Formula, Space group, Case, Functional, Result
Hf₂AlN MAX phase, No. 194, -, r²SCAN, mass per unit volume 10.57 g cm⁻³; energy relative to competing phases 34 meV atom⁻¹; cohesive energy 6.45 eV atom⁻¹; density of states at the Fermi energy 0.32 per eV per atom
alphaII-VO(PO₄), -, (001) surface, the study of adsorption in HSE06+D4 (starting from r²SCAN+rVV10's structures), adsorption energy E_ads of CO calculated using HSE06 with the D4 dispersion correction -0.34 eV
tetragonal YAu₄(121), No. 87, -, r²SCAN, specific surface energy 1.0 J/m²
Li2PaBr6, P-31m, -, r²SCAN+rVV10, mean atomic volume 28 A^3/atom
Na4Mg2Sn6B9N9Se16, P3m1, -, HSE06, calculated VBM–CBM gap 0.5 eV
NaSr2CoN3, P21/m, -, r²SCAN, maximum on-site magnetic moment 1.60 Bohr magnetons; μ_0M_s 0.00 T; min(E_non-FM) − EFM -21 meV per magnetic atom
monoclinic Ta₂ReCoAl₂, No. 12, -, r²SCAN, mean atomic volume 15 A^3/atom
trigonal Y₈Ga₁₅Sb, No. 156, -, r²SCAN, net magnetic moment μ 0.0 μ_B/atom